Calculated properties

Calculations on an O atom (bonded to 3 Ga; 2.42 Å from the defect) at an O vacancy (charge 0; the missing O was bonded to 3 Ga; nearest metals Ga at 1.4 Å, Ga at 1.9 Å, Ga at 2.7 Å, Zn at 3.2 Å and Ga at 3.5 Å) in amorphous Ga-Zn oxide (Ga:Zn = 2:1) with r2SCAN meta-GGA (remark: not checked against measurements; a learned potential made the glass; with the core hole its sign may differ) yield an initial-state oxygen 1s core-electron binding energy minus its mean value in the film without defects of 0.01 eV and a ΔE$_B$(O 1s, initial state) with respect to the same site in the defect-free cell of -0.73 eV.
With r2SCAN meta-GGA, we obtain for an O atom (bonded to 3 In; 3.30 Å from the defect) at an O vacancy (charge 0; the missing O was bonded to 4 In; nearest metals In at 1.9 Å, In at 2.0 Å, In at 2.4 Å, In at 2.5 Å and In at 3.6 Å) in amorphous In$_2$O$_3$ (remark: not checked against measurements; a learned potential made the glass; it may ionize in a larger cell; with the core hole its sign may differ) an initial-state oxygen 1s core-electron binding energy minus its mean value in the film without defects of 0.29 eV and a ΔE$_B$(O 1s, initial state) with respect to the same site in the defect-free cell of 0.06 eV.
With r2SCAN meta-GGA, we obtain for an O atom (bonded to 2 In and 1 Ga; 2.57 Å from the defect) at an O vacancy with one H 5.5 Å away (charge +1; as H on metal; the missing O was bonded to 1 In and 2 Ga; the metals nearest to the vacant site are Ga at 1.8 Å, Ga at 2.1 Å, In at 2.3 Å, Ga at 2.8 Å and Ga at 3.3 Å) in amorphous In-Ga-Zn oxide (In:Ga:Zn = 2:3:1) (remark: not checked against measurements; a learned potential made the glass; without the cell's charged background, about 0.2 eV higher per unit of positive charge; with the core hole its sign may differ) an initial-state oxygen 1s core-electron binding energy minus its mean value in the film without defects of -0.31 eV and a ΔE$_B$(O 1s, initial state) with respect to the same site in the defect-free cell of 0.23 eV.
Calculations on an O atom (bonded to 3 In and 1 Zn; 2.78 Å from the defect) at an O vacancy with one H 3.5 Å away (charge -1; as H on metal; the missing O was bonded to 1 Ga and 3 Zn; the metals nearest to the vacant site are Zn at 1.5 Å, Ga at 1.7 Å, Zn at 2.0 Å, In at 3.3 Å and Ga at 3.5 Å) in In-Ga-Zn oxide (amorphous, 3:2:1 metal atomic ratio) with r2SCAN meta-GGA (remark: not checked against measurements; a learned potential made the glass; metals trap two of the electrons, and in HSE06 such forms are almost never as stable as charge +1; without the cell's charged background, about 0.2 eV higher per unit of positive charge; with the core hole its sign may differ) yield an initial-state oxygen 1s core-electron binding energy minus its mean value in the film without defects of -0.07 eV and a ΔE$_B$(O 1s, initial state) with respect to the same site in the defect-free cell of 0.12 eV.